B2H6 on suspended monolayer hexagonal BN (molecular adsorbate, areal density 0.74 nm⁻²) was studied in RPBE-D3//r2SCAN+rVV10 (remark: not checked against measurements), where its adsorbate binding energy Eb (more negative = stronger binding) equals -0.23 eV.
Within r2SCAN+rVV10//rev-vdW-DF2, AlH3(N(CH3)3) adsorbed on Al-terminated D023-ZrAl3(110) (remark: the same calculation in rev-vdW-DF2 missed its lab check; some starts fell apart, so it may be short-lived) is found to have an adsorption energy ΔE_ads (exothermic negative) of -1.93 eV and a formation energy w.r.t. Al(s) + CH4(g) + NH3(g) + H2(g) of 1.00 eV.